| Compound | Symmetry | Case | Functional | Remark | Result |
|---|---|---|---|---|---|
| wurtzite AlN | P63mc | Hf on Al's site, charge -1, spin 1, about Cs symmetry, nucleus: Hf with 5 N at 2.06 to 2.80 Å, part of the defect and with the most spin | HSE | the ground state is unsure | net spin on the atom (in its Voronoi cell) 0.711 electrons; net s spin on the atom (in its PAW sphere) 0.008 electrons; net p spin on the atom (in its PAW sphere) 0.017 electrons; net d spin on the atom (in its PAW sphere) 0.487 electrons |
| tetragonal rutile tin dioxide | - | pair made of a nitrogen-for-oxygen substitution and a nitrogen-for-oxygen substitution (NO–NO), charge -1, spin 1/2, about Cs symmetry, nucleus: Sn with 6 O at 2.04 to 2.07 Å, 4.7 Å from the atom with the most spin | r2SCAN on HSE06 geometries | - | net spin on the atom (in its Voronoi cell) -0.001 electrons |
| HfO<sub>2</sub> (hafnium oxide) | Pca2<sub>1</sub>, No. 29 | pair made of a silicon-for-hafnium substitution and an oxygen-site vacancy (SiHf–VO), charge +1, spin 1/2, on the O site with 4 Hf at a mean 2.18 Å, about C1 symmetry, nucleus: Hf with 6 O at 2.05 to 2.24 Å, 3.37 Å from the atom with the most spin | PBEsol on HSE06 geometries | the electron may be partly the host's own | net spin on the atom (in its Voronoi cell) 0.149 electrons |
| zircon-type hafnium silicate | - | pair made of an yttrium-for-hafnium substitution and an oxygen-site vacancy (YHf–VO), charge 0, spin 1/2, about Cs symmetry, nucleus: Y with 7 O at 2.17 to 2.36 Å, part of the defect, 3.66 Å from the atom with the most spin | PBEsol on HSE06 geometries | this charge is never the stable one | net spin on the atom (in its Voronoi cell) 0.068 electrons |
| cubic Y2O3 | Ia-3 | Ni on Y's site, charge -2, spin 1/2, on the Y site with 6 O at a mean 2.28 Å, about C1 symmetry, nucleus: Ni with 3 O at 2.01 to 2.06 Å, part of the defect and with the most spin | HSE | - | net spin on the atom (in its Voronoi cell) 1.020 electrons; net s spin on the atom (in its PAW sphere) -0.002 electrons; net p spin on the atom (in its PAW sphere) 0.004 electrons; net d spin on the atom (in its PAW sphere) 1.047 electrons |
| HfZrO<sub>4</sub> (HZO) | Pc, No. 7 | pair made of an aluminum-for-zirconium substitution and a carbon-for-oxygen substitution (AlZr–CO), polar orthorhombic phase, Hf and Zr in alternate (001) planes, charge 0, spin 1/2, on the O site with 1 Hf and 2 Zr at a mean 2.11 Å, about C1 symmetry, nucleus: Hf with 7 O at 2.09 to 2.24 Å, 3.11 Å from the atom with the most spin | HSE | - | net spin on the atom (in its Voronoi cell) 0.008 electrons; net s spin on the atom (in its PAW sphere) 0.001 electrons; net p spin on the atom (in its PAW sphere) 0.001 electrons; net d spin on the atom (in its PAW sphere) 0.007 electrons |
| 4H-silicon carbide | - | pair made of a chlorine-for-carbon substitution and a vanadium-for-silicon substitution, 4H polytype, charge +3, spin 1/2, on the quasi-cubic site of C and the quasi-cubic site of Si, about Cs symmetry, nucleus: Si with 4 C at 1.87 to 1.90 Å, 3.21 Å from the atom with the most spin, mean of 2 alike | PBEsol on HSE06 geometries | - | net spin on the atom (in its Voronoi cell) 0.004 electrons |
| Si<sub>2</sub>N<sub>2</sub>O (disilicon dinitride oxide) | Cmc2<sub>1</sub>, No. 36 | manganese-for-silicon substitution (MnSi), charge +1, spin 1, about C1 symmetry, nucleus: Si with 1 O at 1.61 Å and 3 N at 1.71 to 1.76 Å, 3.12 Å from the atom with the most spin | r2SCAN on HSE06 geometries | - | net spin on the atom (in its Voronoi cell) 0.010 electrons |
| Si (silicon) | - | titanium at an interstitial site (Ti<sub>i</sub>), charge 0, spin 1, about C3v symmetry, nucleus: Ti with 10 Si at 2.43 to 2.78 Å, part of the defect and with the most spin | r2SCAN on HSE06 geometries | the ground state is unsure | net spin on the atom (in its Voronoi cell) 1.086 electrons |
| monoclinic ZrO2 | P21/c | Cl on O's site next to N on O's site, charge -1, spin 1/2, on the O site with 4 Zr at a mean 2.21 Å and the O site with 3 Zr at a mean 2.09 Å, about C1 symmetry, nucleus: Zr with 7 O at 2.06 to 2.28 Å, 3.11 Å from the atom with the most spin | DD-PBE0 on HSE06 geometries | - | net spin on the atom (in its Voronoi cell) 0.174 electrons |
| diamond (carbon) | - | pair made of nitrogen on a lattice site and sulfur on a lattice site (NC–SC), charge +2, spin 1/2, about C3v symmetry, nucleus: C with 3 C at 1.52 to 1.53 Å and 1 S at 1.68 Å, 2.95 Å from the atom with the most spin, mean of 3 alike | r2SCAN on HSE06 geometries | - | net spin on the atom (in its Voronoi cell) 0.001 electrons |
| zinc-blende GaAs | F-43m | interstitial Fe, charge +2, spin 2, about C3v symmetry, nucleus: As with 4 Ga at 2.51 to 2.52 Å and 1 Fe at 2.61 Å, 2.61 Å from the atom with the most spin | HSE | - | net spin on the atom (in its Voronoi cell) 0.057 electrons; net s spin on the atom (in its PAW sphere) 0.002 electrons; net p spin on the atom (in its PAW sphere) 0.034 electrons; net d spin on the atom (in its PAW sphere) -0.002 electrons |
| alpha-Al2O3 | R-3c | Ca on Al's site next to interstitial H, charge +2, spin 1, about C1 symmetry, nucleus: Al with 6 O at 1.80 to 2.12 Å, 5.85 Å from the atom with the most spin | HSE | - | net spin on the atom (in its Voronoi cell) -0.006 electrons; net s spin on the atom (in its PAW sphere) -0.003 electrons; net p spin on the atom (in its PAW sphere) -0.004 electrons; net d spin on the atom (in its PAW sphere) -0.001 electrons |
| zinc-blende SiGe | F-43m | Sn on Ge's site next to a vacancy of Si, an ordered alloy, charge 0, spin 1, about C3v symmetry, nucleus: Si with 4 Ge at 2.39 to 2.41 Å, 2.4 Å from the atom with the most spin, mean of 6 alike | PBEsol on HSE06 geometries | the ground state is unsure; probably depends on the cell's size | net spin on the atom (in its Voronoi cell) 0.037 electrons |
| InP (indium phosphide) | - | pair made of a cadmium-for-indium substitution and a cadmium-for-indium substitution (CdIn–CdIn), charge -1, spin 1/2, about C2v symmetry, nucleus: P with 4 In at 2.56 to 2.57 Å, 8.34 Å from the atom with the most spin, mean of 2 alike | r2SCAN on HSE06 geometries | probably depends on the cell's size | net spin on the atom (in its Voronoi cell) 0.027 electrons |
| α-quartz SiO2 | P3221 | C on O's site next to interstitial K, charge +1, spin 1, about C1 symmetry, nucleus: Si with 4 O at 1.61 to 1.62 Å, 4.32 Å from the atom with the most spin | PBEsol on HSE06 geometries | - | net spin on the atom (in its Voronoi cell) 0.003 electrons |